* a-SiO2 with a surface OH coverage of 4.1 per nm², reaction O-H* + Ru(dmbd)(CO)3 → O-Ru(CO)3(dmbd·H)* (Ru(dmbd)(CO)3 = tricarbonyl(2,3-dimethylbutadiene)ruthenium) at a full inhibitor layer of trimethoxy(propyl)silane (bound by Si(nPr)(OMe)3 + H* → SiC5H13O2* + CH4O; 2.8 per nm²), less one molecule per cell,, 1.45 nm² surface unit cell: r²SCAN+rVV10 (remark: an unconfirmed saddle; one patch of a glass that a learned potential made; the slab has a lower form) Bader net atomic charge of the reacting O at the saddle point -1.46 e, Bader net atomic charge of the reacting H at the saddle point 0.49 e, Bader net atomic charge of the reacting Ru at the saddle point 1.07 e, Bader net atomic charge of the reacting C at the saddle point -0.38 e